Simulation summary

formula  space group  system  theory  remark  apparent Hall density at T = 295 K based on the magnitude of the average RH [×10²² cm⁻³]  Hall mobility per nanometre of carrier mean free path (T = 295 K) [cm2/V·s]
D024 ZrPd3  -  r2SCAN-optimized geometry  r2SCAN + Boltzmann transport with a constant mean free path  this method missed its lab check  1.33  1.39
LaRuSi  P4/nmm  r2SCAN structure  PBEsol + Boltzmann transport with a constant mean free path  the same calculation in r2SCAN missed its lab check  4.99  0.811